Computed values

| Compound | Symmetry | System | Theory | Remark | Result | observed |
|---|---|---|---|---|---|---|
| CoAl | - | (110) film, about 10 Å thick | PBEsol | - | vacuum work function 4.96 eV | - |
| trigonal platinum(IV) sulfide | P-3m1 | two-dimensional crystal, 1 layer | PET-OMAD-S (machine-learned potential) | doubtful: it includes the strain energy of another functional's geometry | ΔHf -0.42 eV atom⁻¹ | - |
| nickel germanide | - | (001)-oriented slab, about 9 Å thick, with Al for the outermost Ge | PBEsol | doubtful | N(E) within ~0.2 eV of EF 0.459 states/eV per atom | - |
| beta-zirconium nitride chloride | - | neutral H interstitial defect (H_i), 24-atom cell, from the pure elements | PBE+D3(BJ) | - | energy of formation 1.35 eV | - |
| HfPdSi | Pnma | - | r²SCAN | - | ΔHf -0.99 eV atom⁻¹ | - |
| tetragonal Mo3B2(100) | P4/mbm | 6.0 Å film | r²SCAN | - | vacuum work function 4.56 eV | - |
| cubic aluminum nitride(110) | F-43m | 4.6 Å film | PBE+D3(BJ) | - | EA 3.47 eV | AlN (P63mc): electron affinity 1.9 eV |
| θ-Al2O3 | C2/m | (100) surface, 11.5 Å film | PBEsol | - | surface formation energy 0.76 J m-2 | Al2O3 (phase not stated): mean surface energy 0.905 J/m² (polycrystal) |